[Mg(pz)2(TiF6)] (pz = pyrazine) was studied in r2SCAN-D4, where its CO2 binding energy equals 52.9 kJ/mol, its C2H2 binding energy equals 53.5 kJ/mol and its binding energy of xenon equals 31.0 kJ/mol.